1. orthorhombic Cu3Ge, uniaxially strained by -1.5% along [001]: WC density of states N(E) averaged over approximately E_F ± 0.2 eV 0.267 states/eV per atom